Compound; Theory; Work of separation [J/m²]; Shortest distance across [Å]; Interface dipole [eV]
Se (10-10) with a MgTe2 (100) overlayer; r2SCAN+rVV10; 0.241; 3.13; 0.0137